RhAuPb4 (space group I422), (100) surface, 10.4 Å film by DFT (PBE) -> N(E) within ~0.2 eV of EF 0.544 states/eV per atom
Sc2Al (10-10) (space group P63/mmc, #194), 8.4 Å slab by r2SCAN meta-GGA -> mean distance to the closest neighbouring atom 2.866 Å, vertical distance between the film's topmost and bottommost nuclei 7.195 Å, shortest nearest-neighbor distance 2.732 Å
Ga4NP3 (space group P-4m2, #115), neutral point defect P_{N}, 32 atoms per supercell by r2SCAN+D4 -> computed widest DOS gap near the Fermi level EF 0.986 eV, computed HOMO-LUMO gap 0.986 eV
rocksalt tin arsenide (001), 11.4 Å slab by SevenNet-0 (machine-learned potential) -> surface energy γ 0.18 J m-2
ordered In0.5Ga0.5As (space group P3m1, #156) by HSE06 hybrid DFT -> computed energy band gap 0.45 eV; vs measured: In0.5Ga0.5As (alloy, F-43m): band gap 0.72 eV (polycrystal, 300 K, direct, n = 5e16 to 2.5e18 cm-3, photoconductivity)
BaCdSbF (100) (space group P4/nmm, #129), 4.6 Å slab by HSE06@PBE -> ionisation energy 3.99 eV
Ge2Si (space group C2/m, #12), neutral point defect V_{Si}, biaxially strained by +0.5% in the (001) plane ({311} in cubic notation), cell of 36 atoms by B3LYP -> highest spin moment of any atom 0.150 Bohr magnetons
InGa2N3 (space group P3m1, #156), neutral point defect V_{N} (site 3 of 6), 36 atoms per supercell by DFT (PBE) -> mean radial displacement of the defect's first coordination shell (positive outward) -0.009 Å, maximum change in position of a host atom 0.305 Å
GaS (space group P63mc), sheet, 1 layer by PBE0@PBE -> computed direct band gap 4.325 eV; vs measured: bulk GaS (P63/mmc): smallest direct gap 2.83 eV (single crystal, 298 K, peak position, possibly excitonic, reflection peak)
Sn2GeCSi8 (space group Cm) by DFT-LDA -> N(E) within ~0.4 eV of EF 0.096 states/eV per atom
hexagonal gallium(III) phosphide (11-20), 5.8 Å slab by DFT (PBEsol) -> ionisation energy 5.71 eV; vs measured: GaP (F-43m): ionisation energy 6.01 eV
hexagonal gallium(II) telluride, free-standing 2D crystal, 4 layers thick by vdW-DF-cx -> ionisation energy 4.71 eV; vs measured: GaTe (C2/m): ionisation energy 4.95 eV
Pd3Ga7 (space group Im-3m, #229), neutral point defect V_{Ga} (4-fold site), 40 atoms per supercell by r2SCAN meta-GGA -> N(E) within ~0.4 eV of EF 0.284 states/eV per atom
Sr2NiMoO6 (space group I4/m), In substituting for Ni, 1 in 4 by r2SCAN meta-GGA -> net spin magnetization integrated over the cell 5 Bohr magnetons, highest spin moment of any atom 1.632 Bohr magnetons
ordered Sn0.5Si0.5O2 (001) (space group P-421m, #113), 11.9 Å slab by DFT (PBEsol) -> mean distance to the closest neighbouring atom 1.852 Å, vertical distance between the film's topmost and bottommost nuclei 10.33 Å, shortest nearest-neighbor distance 1.766 Å
PbSi4CGe4 (space group Imm2, #44), point defect Sb_{Ge} (site 1 of 4), Sb doping level: 5% by DFT (PBEsol) -> N(E) within ~0.4 eV of EF 0.195 states/eV per atom
tetragonal zirconium dioxide, point defect Ta_{Zr}, 1 of 8 replaced by r2SCAN meta-GGA -> net spin magnetization integrated over the cell 1 Bohr magnetons, highest spin moment of any atom 0.700 Bohr magnetons
ordered W0.5Mo0.5Te2 (space group Pmmn, #59) by DFT (PBE) (remark: doubtful: it includes the strain energy of another functional's geometry) -> heat of formation -0.16 eV atom⁻¹
Cd3Hg2Se5 (space group I-4m2), (100) surface, 6.5 Å film by PET-OMAD-S (machine-learned potential) -> surface energy γ 0.30 J m-2
1T-niobium disulphide, free-standing 2D crystal, 3 layers thick by PBE+D3(BJ) -> mean distance to the closest neighbouring atom 2.470 Å, thickness between the outermost atoms 14.60 Å, mean spacing of neighbouring layers 5.742 Å
GeBiSbTe4, neutral point defect V_{Te} (next to 3 Bi and 3 Ge) in a sheet, 28 atoms per supercell by DFT (PBE) (remark: doubtful) -> ionisation energy 4.37 eV
CuPt-ordered In0.5Al0.5P (11-20), 8.0 Å slab by DFT (PBE) (remark: doubtful: it includes the strain energy of another functional's geometry) -> surface energy γ 0.68 J m-2
Li2Zn (space group R3m, #160) by DFT (PBE) -> atomic volume 16.5 Å³ per atom
ordered In0.5Ga0.5N (space group R3m, #160), neutral point defect V_{N} (next to 3 Ga and 1 In), 28 atoms per supercell by r2SCAN meta-GGA -> mean radial displacement of the defect's first coordination shell (positive outward) 0.052 Å, maximum change in position of a host atom 0.337 Å